Calculations on interstitial O in Ca2MgO3 in P-3m1 (in the growth that favours it most) with r2SCAN with HSE06 band edges (remark: further charges may be stable) yield a formation energy with Fermi level at valence band top (charge +1) of 1.61 eV, a formation energy with Fermi level at valence band top (charge 0) of 2.52 eV, a formation energy with Fermi level at valence band top (charge -1) of 6.12 eV and a formation energy with Fermi level at valence band top (charge -2) of 9.56 eV.